Calculated properties

PBEsol gives CsAuBr2Cl in Cm, #8 a min. Cs–1NN distance of 3.775 angstrom and a longest Cs–X distance (X = first-shell neighbor) of 3.880 angstrom.
PBEsol predicts that CsSrCl3 in Cm has a min. Cs–1NN distance of 3.666 angstrom.